AlAuSe$_2$ [Pmn2$_1$, orthorhombic], +2.4% uniaxial strain along [100] by PBE0@PBE => theoretical minimum direct band gap 1.778 eV
ordered Hf$_{0.5}$Zr$_{0.5}$O$_2$ [P-4m2, tetragonal] by GW (G0W0 from LDA) => theoretical minimum direct band gap 6.154 eV
TaNbN2 [Cm] by GGA-PBEsol => electronic DOS in a window of about ±0.4 eV centered on the Fermi energy 0.545 states/eV per atom
Sb$_2$O$_3$ [P-42$_1$c, tetragonal] by GGA-PBEsol (remark: doubtful) => mean NN distance 2.023 angstrom, lattice parameter a 7.506 angstrom, avg. NN distance at the Sb site (5 neighbors) 2.239 angstrom